First-principles data

Within r2SCAN+rVV10, tetragonal Na$_2$HgO$_2$ [I4/mmm] is found to have a ρ of 6.19 g cm⁻³, an energy above the convex hull of competing phases of -146 meV atom⁻¹ and a cohesive energy of 2.97 eV per atom.
orthorhombic Tl$_2$Cu$_2$TiTe$_4$ [C222] (temperature: 300) was studied in r2SCAN+rVV10, where its lattice thermal conductivity along the most conductive direction at 300 K (BTE, r2SCAN) equals 0.48 W/(m K), its lowest directional κ$_L$ at 300 K (r2SCAN, phonon BTE) equals 0.22 W/(m K), its anisotropy factor κ$_{lat}$(max)/κ$_{lat}$(min) at T = 300 K from the BTE with the r2SCAN meta-GGA equals 2.14, its isotropic average of the lattice thermal conductivity tensor at 300 K without isotopic disorder (phonon Boltzmann equation, r2SCAN meta-GGA) equals 0.38 W/(m K), its average phonon linewidth-to-frequency ratio at 300 K from the Boltzmann transport equation with r2SCAN equals 6.0 % and its wave-like tunneling fraction of the lattice thermal conductivity at 300 K from the Boltzmann transport equation with r2SCAN equals 22 %.
Within r2SCAN+rVV10, tetragonal Na$_2$MgSiSe$_4$ [I$\bar{4}$2m] is found to have a mean atomic volume of 22.9 Å³/atom.
Within DD-r2SCANH with spin-orbit coupling, RbTa(BO3)2 [R-3] is found to have a DD-r2SCANH minimum direct gap minus fundamental gap of 0.02 eV.
Within r2SCAN+rVV10, harmonic, tetragonal Ca$_2$GeH$_2$ [I4/mmm] is found to have a lowest zone-centre optical mode frequency calculated with r2SCAN (negative if imaginary) of 124 cm-1, a r2SCAN wavenumber of the highest optical mode at Γ excluding the non-analytical term of 1123 cm-1, a DFT (r2SCAN) frequency of the lowest-lying period-doubling lattice mode (imaginary taken as negative) of -116 cm-1, a frequency of the most unstable phonon mode from r2SCAN (negative, or 0 if all modes are stable) of -116 cm-1 and a maximum phonon energy ħω_max (r²SCAN) of 1181 cm-1.
Within HSE, monoclinic nitronium hexafluorobromate [P2/m] is found to have a calculated VBM–CBM gap of 3.77 eV.
Within derived from VASP (r2SCAN) and from harmonic phonons (PBEsol), MoCuBeB2 [I-4m2] is found to have a volumetric heat capacity at 298 K (PBEsol, harmonic approximation) of 3.34 MJ/(m³·K).
cubic Rb$_2$AgBiF$_6$ [Fm$\bar{3}$m] was studied in r2SCAN+rVV10, where its ρ equals 5.14 g cm⁻³, its energy above the convex hull of competing phases equals 73 meV atom⁻¹ and its cohesive energy equals 3.73 eV per atom.